Computed values

the gas-phase dissociation CHFI2⁻ → CFI2⁻ + H was studied in ωB97M-V//ωB97X-D3(BJ) (remark: not checked against measurements), where its 0 K dissociation energy equals 2.77 eV.

Within ωB97M-V//ωB97X-D3(BJ), the gas-phase dissociation MoCp2Br2⁻ (in loosely held pieces) → MoCp2Br⁻ + Br (remark: not checked against measurements) is found to have a 0 K dissociation energy of 3.03 eV.

loss of Cl⁻ from gaseous MoCl2(NH2)⁻ to give MoCl(NH2) was studied in ωB97M-V//ωB97X-D3(BJ) (remark: not checked against measurements), where its 0 K dissociation energy equals 2.19 eV.

loss of F⁻ from gaseous NbF5(C2H4)⁻ to give NbF4(C2H4) was studied in ωB97M-V//ωB97X-D3(BJ) (remark: not checked against measurements), where its 0 K dissociation energy equals 3.83 eV.

Within ωB97M-V//ωB97X-D3(BJ), loss of I⁻ from gaseous GaCl2I⁻ to give GaCl2 (remark: not checked against measurements) is found to have a 0 K dissociation energy of 1.90 eV.

Within ωB97M-V//ωB97X-D3(BJ), the gas-phase dissociation RhOF⁻ → RhF⁻ + O (remark: not checked against measurements; a ground state's spin is unsure) is found to have a 0 K dissociation energy of 5.54 eV.

Within ωB97M-V//ωB97X-D3(BJ), the gas-phase dissociation HMe-amd⁺ → CH3NC(CH3)NH + CH3⁺ (parent molecule: N,N'-dimethylacetamidine) (remark: not checked against measurements) is found to have a 0 K dissociation energy of 5.26 eV.

Within ωB97M-V//ωB97X-D3(BJ), the gas-phase dissociation VCl⁺ → V + Cl⁺ (remark: not checked against measurements; a ground state's spin is unsure) is found to have a 0 K dissociation energy of 9.87 eV.

the reaction RuO2Br⁺(g) → RuO2⁺(g) + Br(g) was studied in ωB97M-V//ωB97X-D3(BJ) (remark: not checked against measurements; a ground state's spin is unsure), where its 0 K dissociation energy equals 2.12 eV.

loss of H⁻ from gaseous SiH2I⁻ to give SiHI was studied in ωB97M-V//ωB97X-D3(BJ) (remark: not checked against measurements), where its 0 K dissociation energy equals 3.89 eV.

the gas-phase dissociation RuCpEt(CO)⁺ → RuCpEt⁺ + CO was studied in ωB97M-V//ωB97X-D3(BJ) (remark: not checked against measurements), where its 0 K dissociation energy equals 1.53 eV.

the gas-phase dissociation RhCp(CNMe)⁻ → RhCp + CNMe⁻ (as loosely held pieces) (CNMe: methyl isocyanide) was studied in ωB97M-V//ωB97X-D3(BJ) (remark: not checked against measurements), where its 0 K dissociation energy equals 2.98 eV.

removal of a neutral NH2 fragment from Hf(NH2)2⁺ in vacuum to leave Hf(NH2)⁺ was studied in ωB97M-V//ωB97X-D3(BJ) (remark: not checked against measurements; spin-contaminated), where its 0 K dissociation energy equals 4.31 eV.

Within ωB97M-V//ωB97X-D3(BJ), the gas-phase dissociation Ir(acac)(cod)⁻ → Ir(acac)⁻ + cod (acac: acetylacetonato, cod: 1,5-cyclooctadiene) (remark: not checked against measurements; a ground state's spin is unsure) is found to have a 0 K dissociation energy of 4.52 eV.

loss of O⁻ from gaseous MnO2F⁻ to give MnOF was studied in ωB97M-V//ωB97X-D3(BJ) (remark: not checked against measurements; unsure, as CCSD(T) disagrees; the double hybrid and the other functionals disagree; a ground state's spin is unsure; spin-contaminated), where its 0 K dissociation energy equals 5.20 eV.

Within ωB97M-V//ωB97X-D3(BJ), the gas-phase dissociation B(vinyl)3⁻ → B(vinyl)2 + C2H3⁻ (remark: not checked against measurements) is found to have a 0 K dissociation energy of 4.52 eV.